Computed values

compound & symmetry & system & functional & remark & result \\
\hline
amorphous AlF3 & - & reaction Al(py)* + 3 F* → Al vacancy + AlF3(py)(g) (py = pyridine) at a top Al atom (originally bonded to 5 F), 1.39 nm² cell & RPBE//r2SCAN+rVV10 & not checked against measurements; one site of one small amorphous model & desorption energy (E_des) of the etch product 1.30 eV \\
m-HfO2 & - & Y dopant on a Hf site complexed with a Lu dopant on a Hf site, charge 0, atom: Lu with 7 O at 2.13 to 2.32 Å, part of the defect & HSE06 ΔSCF on r2SCAN geometries & such values missed their lab check, which had only other elements & ΔEB(Lu 4d) relative to Lu_Hf (q = -1) 0.59 eV \\
elementary step SiBrI* → SiBr* + I* on the Si-terminated ZrSi2(021) surface, axes c < a < b & - & - & harmonic transition-state theory on RPBE//rev-vdW-DF2 & - & log10 k_fwd (s⁻¹) at 200 °C 10.2; log10 k_fwd (s⁻¹) at 300 °C 10.6; log10 k_fwd (s⁻¹) at 400 °C 10.9; lg(k_rev/s⁻¹) at 300 °C, site-normalised, unit coverages 1.9 \\
LaCl3(10-10) surface & - & reaction LaBr2* + Cl* → La vacancy + LaClBr2(g) at a top La atom (originally bonded to 8 Cl), 1.96 nm² cell & HSE06-D3(BJ)//r2SCAN+rVV10 & not checked against measurements & desorption energy (E_des) of the etch product 5.24 eV \\
diffusion of the interstitial N along the coincidence interface of Si-terminated NiSi2(111) with N-terminated TiN(111) & - & matched at 7:12 surface cells, rotated by 10.9°, TiN strained by -2.8% and -2.8% & RPBE & the same calculation in r2SCAN missed its lab check; an idealized interface & point-defect segregation energy from bulk NiSi2 (negative if exothermic) -1.86 eV \\
gas-phase silylation Mo(CH2CHCH2)Cp(CO)2 + SiH4 → Mo(SiH3)Cp(CO)2 + CH3CHCH2 & - & - & ωB97X-D3(BJ) & an atom bridges the metal and another atom in the product & interatomic distance R(Mo-Si) of the newly created bond in the first product 2.31 Å; MBO(Mo–Si) for the new bond in the first product 1.09; Hirshfeld atomic charge of molybdenum in product 1 0.25 e \\
amorphous Ga-Zn oxide (Ga:Zn = 1:2) & - & Zn atom (bonded to 4 O at 1.89 to 2.12 Å), defect-free, quenched sample 7 & r2SCAN & such values missed their lab check; a learned potential made the glass & ⁶⁷Zn quadrupolar coupling constant C_Q 21.1 MHz; quadrupolar asymmetry parameter ηQ 0.61 \\
amorphous ternary oxide containing gallium and zinc in a mole ratio of 2 to 1 & - & O atom (bonded to 2 Ga and 2 Zn; 3.73 Å from the defect) at interstitial H (charge -1; as H on metal; nearest metals Ga at 1.6 Å, Ga at 3.3 Å, Ga at 3.4 Å, Ga at 3.5 Å and Ga at 3.5 Å) & LAK on r2SCAN geometries & such values missed their lab check; a learned potential made the glass; usually not the lowest form at this charge; the sign means little, as η is near 1 & oxygen-17 quadrupolar coupling C_Q -3.67 MHz \\
isolated gold adatom on the (111) surface of aluminum subjected to 1.5% tensile biaxial strain & - & - & transition-state theory on r2SCAN+rVV10 & not checked against measurements; the prefactor is assumed, and may be tenfold off & per-path rate constant for adatom exchange with a surface atom at 25 °C 1200 s⁻¹; per-path rate constant for adatom exchange with a surface atom at 100 °C 80000 s⁻¹; per-path rate constant for adatom exchange with a surface atom at 250 °C 9.7e+06 s⁻¹; per-path rate constant for adatom exchange with a surface atom at 400 °C 1.4e+08 s⁻¹ \\
TiAlN2 (titanium aluminum nitride) & I4_1/amd & Mg dopant on an Al site, an ordered alloy & RPBE on r2SCAN geometries & not checked against measurements & dissolution energy of Mg with elemental bulk Mg and Al as reference states -0.18 eV \\
rutile GeO2 & P4_2/mnm & W dopant on a Ge site, charge +2 & r2SCAN + T-matrix & not checked against measurements; the defect's scattering is probably a little low; a charged defect's resonance can depend on the cell's size & lowest phonon scattering resonance frequency (sharp or broad) from phase-shift analysis 1.5 THz \\
the reaction N2O* → N2* + O* on Rh(111) precovered with 9.9 CO per nm² & - & 1.01 nm² cell & optB88-vdW//rev-vdW-DF2 & not checked against measurements & reaction energy with each species adsorbed separately -1.89 eV \\
C & Fd-3m & Be on C's site next to a vacancy of C, net spin 1 μB at charge -1 and 2 μB at charge -2 & DD-r2SCAN & such values missed their lab check & Franck–Condon shift dFC in charge state -1, from the geometry of charge state -2 0.08 eV; electron–phonon coupling strength (Huang–Rhys factor) in charge state -1, from the geometry of charge state -2 1.5; effective phonon energy ħΩ in charge state -1, along the -1/-2 configuration coordinate 54 meV; Franck–Condon shift dFC in charge state -2, from the geometry of charge state -1 0.20 eV; electron–phonon coupling strength (Huang–Rhys factor) in charge state -2, from the geometry of charge state -1 2.9; effective phonon energy ħΩ in charge state -2, along the -1/-2 configuration coordinate 68 meV \\
Ir(MeCp)(cod) adsorbed on Ir(211) precovered with 1.1 (MeCp) per nm² & - & 1.82 nm² cell, cod: 1,5-cyclooctadiene & rev-vdW-DF2 & this method missed its lab check on clean surfaces; an adsorbate's ring lies on the surface, and has nearly left its metal & adsorption energy (negative values indicate binding) -3.66 eV \\
triply charged cation [Bi(NH3)3(H2O)5]³⁺ in water & - & distorted dodecahedral, singlet & ωB97M-V/SMD//B3LYP-D4 with no outer waters & - & intrinsic atomic orbital (IAO) charge of the Bi atom 1.71 e; average ammine ligand charge (IAO) 0.27 e; average IAO charge per water ligand 0.09 e; charge of the most positive hydrogen atom in the intrinsic atomic orbital basis 0.427 e \\
amorphous indium gallium zinc oxide with an atomic ratio of In:Ga:Zn = 3:1:1 & - & O atom (bonded to 4 In; 3.00 Å from the defect) at an O vacancy holding one H (charge -1; as H on metal; the missing O was bonded to 2 In, 1 Ga and 1 Zn; nearest metals Zn at 2.0 Å, Ga at 2.1 Å, In at 2.3 Å, In at 2.5 Å and In at 3.2 Å) & HSE06 on r2SCAN geometries & such values missed their lab check; a learned potential made the glass; it may ionize in a larger cell; metals trap two of the electrons, and in HSE06 such forms are almost never as stable as charge +1 & oxygen-17 quadrupolar coupling C_Q 3.06 MHz \\
Ru-Ti compound RuTi & Pm-3m & vacancy-mediated Na diffusion, on Ru's site, paired with a vacancy of Ru & RPBE on r2SCAN geometries & the same calculation in r2SCAN missed its lab check; an upper bound & extrinsic diffusion activation energy (fixed vacancy concentration) 3.69 eV \\
vacant Ge site near the interface between a SiO2 layer and the underlying Si0.5Ge0.5(001) held at the in-plane lattice constant of Si & - & 3.3 Å into the Si0.5Ge0.5 from interface 2, at a site bonded to 2 Ge + 2 Si & TASK & one site in one model; a nearby site is lower; a lower state of another sort isn't counted; not converged with the cell's size; the same calculation in HSE06 missed its lab check & effective correlation energy U_eff at charge state 0 0.09 eV \\
Ge-N scission by HCl at an oxidized Ge nitride surface (aqueous, cluster model GeF3-NHGe(OH)3) & - & 3 further explicit waters, etchant at 1 mol/L, its parts already together, associative path & PBE0-D3(BJ)/SMD//B3LYP-D4 & this method missed its lab check; rough, as its top isn't a saddle & Gibbs energy of activation at 25 °C taken as the largest increase from the reactants or any preceding minimum 45.8 kJ/mol; log10(k_Eyring/s⁻¹) per bond at 25 °C with 1 mol/L pre-associated etchant 4.8 \\
TiSi2 (titanium silicide) & Cmcm & additional atom of cadmium, having taken the site of one Si, which it pushed off & r2SCAN & - & local magnetic moment on Cd 0 μB; defect relaxation volume 28.3 Å3; shortest Cd-Si interatomic distance 2.50 Å; shortest Cd-Ti interatomic distance 2.75 Å \\
wet-chemical oxidation of the Si-H bond in a Si(SiH3)3-H cluster representing silicon by aqueous HO2⁻ & - & 2 further explicit waters, etchant at 1 mol/L, multistep oxidation & LC-ωPBE-D3(BJ)/SMD//B3LYP-D4 & this method missed its lab check; the change with temperature is unreliable & log10 k (Eyring, per bond, k in s⁻¹, 80 °C, 1 M etchant) -7.4 \\
amorphous indium gallium zinc oxide with an atomic ratio of In:Ga:Zn = 1:2:1 & - & O atom (bonded to 1 In, 1 Ga and 2 Zn; 3.23 Å from the defect) at an O vacancy holding one H (charge -1; as H on metal; the missing O was bonded to 1 In and 2 Zn; nearest metals Zn at 1.7 Å, Zn at 1.9 Å, In at 2.3 Å, Ga at 3.3 Å and Ga at 3.7 Å) & r2SCAN & not checked against measurements; a learned potential made the glass; metals trap two of the electrons, and in HSE06 such forms are almost never as stable as charge +1; without the cell's charged background, about 0.2 eV higher per unit of positive charge; with the core hole its sign may differ & initial-state ΔBE(O 1s) vs. the O mean in the defect-free film 0.21 eV; initial-state contribution to the O 1s binding energy shift, referenced to the same atom with no defect present 0.02 eV \\
fluorinated monoclinic ZrO2(001), with 7.5 bridging F per nm² & - & etch step HF(g) → F (on 1 Zr) + H (on 1 O) (HF splitting its H-F bond, starting over Zr and O), 1.07 nm² cell & r2SCAN+rVV10 & charges from the smooth valence density & Bader charge summed over all atoms from the incoming gas in the adsorbed-product configuration -0.03 e \\
pristine GaAs(110) & - & Si atom (in H2ISi; bonded to 2 H and I, and to As of the surface) of reacted SiH2I2 (split into H2ISi (on As) and I (on Ga)), coverage 0.74 per nm² & r2SCAN on r2SCAN+rVV10 geometries & other products may be lower & ground-state q_Bader(Si) 2.10 e; Bader atomic charge q(Si) in the core-hole final state, hole charge counted 0.85 e; screening electrons gained by the adsorbate with the core hole (Bader count, which overstates charge transfer) 0.87 \\